Computed values

| formula | space group | case | theory | remark | result |
|---|---|---|---|---|---|
| Pb3HgS4 | P4/mmm | - | PET-OMat-S (machine-learned potential) | - | bulk modulus 54 GPa |
| NaIn2SbTe2 | I-4m2 | - | hybrid DFT (HSE06) | - | computed smallest direct gap 0.988 eV; hole effective mass m$_{h}$* harmonically averaged over directions 0.323 mₑ |
| tau-MnAl | P4/mmm | -1.6% biaxial strain in the (110) plane | hybrid DFT (HSE06) | doubtful | energy difference ΔE with respect to the unstrained lattice 5.244 meV/atom; half-trace of the in-plane stress tensor (compression negative) -3.456 GPa |
| Cu$_{3}$In$_{2}$ | P$\bar{3}$m1, no. 164 | - | hybrid DFT (HSE06) | - | computed energy gap 0.00 eV |
| Al$_{2}$PAsO$_{8}$ | Cmmm, no. 65 | - | DFT (PBEsol) | - | m$_{e}$* 0.37 mₑ |
| CsCuC$_{2}$ | P4$_{2}$/mmc, no. 131 | - | DFT (r2SCAN) | - | mean high-frequency relative permittivity 3.524; orientationally averaged refractive index in the long-wavelength limit 1.877 |
| InAl$_{2}$P$_{3}$ | I$\bar{4}$m2, no. 119 | at a pressure of 4 GPa | PET-OMAD-S (machine-learned potential) | - | volume per atom 21.0 Å^3/atom |
| BaAgGa3 | I4mm | +1.6% biaxial strain in the (001) plane | DFT (PBEsol) | - | computed energy gap 0.00 eV |